First-principles data

transition-state theory on RPBE//r2SCAN+rVV10 gives the reaction O-H* + InMe3 → O-InMe2* + CH4 (first ligand exchange) on dried amorphous SiO2, with strained, exposed Si and 1.4 free OH per nm² (1.45 nm² cell) (remark: r2SCAN+rVV10 missed its lab check on barriers; one patch of a glass that a learned potential made) a log_10 r for barrier crossing from the gas phase (r in s⁻¹ per unoccupied site, p = 1 Torr, T = 100 °C) of -8.8, a log_10 r for barrier crossing from the gas phase (r in s⁻¹ per unoccupied site, p = 1 Torr, T = 200 °C) of -6.8, a log_10 r for barrier crossing from the gas phase (r in s⁻¹ per unoccupied site, p = 1 Torr, T = 300 °C) of -5.6 and a log_10 r for barrier crossing from the gas phase (r in s⁻¹ per unoccupied site, p = 1 Torr, T = 400 °C) of -4.7.